According to hybrid DFT (HSE06), BaSnO2 (C2/c) has a calculated least direct gap of 2.80 eV and a calculated band gap with spin-orbit coupling of 2.73 eV. According to r2SCAN+rVV10, Na5Li(C2O4)3 (P1) has a bulk modulus of 42 GPa. At the DFT (r2SCAN) level, the (001) facet of B4 C4 Ta4 V3 (Immm) shows an adsorption energy of whole H2O in r2SCAN of -0.60 eV. At the DFT (r2SCAN) level, Ce2 Hf1 O5 (Pnma) shows an energy of formation of -3.7 eV per atom. According to r2SCAN+rVV10, Al6 As11 In6 Sb1 (P2221) has a density of 4.83 g/cm³, an energy above competing phases of 25 meV/atom and a cohesive energy of 3.56 eV/atom. According to DFT (r2SCAN), Hg1 Mg38 S39 (P4) has a density of 2.78 g/cm³, an energy above competing phases of 37 meV/atom and a cohesive energy of 3.92 eV/atom. At the r2SCAN+rVV10 level, Cs1 Cu1 S3 Si1 (P21/c) shows a volume of 27 Å³ per atom. At the DFT (r2SCAN) level, Sc2Si2O7 (P41212) shows a bulk modulus of 182 GPa.